Formula & Symmetry & Theory & Density of states within about 0.4 eV of the Fermi energy [states/eV per atom] \\
\hline
Y2ZnIn & I4/mmm & GGA-PBEsol & 0.691 \\